Simulation summary

Task: estimate the PET-OMat-S (machine-learned potential) result for In₂Al₃PAs₄ in Imm2.
Answer: lowest optical phonon frequency at Γ (imaginary shown as negative) 49.17 cm-1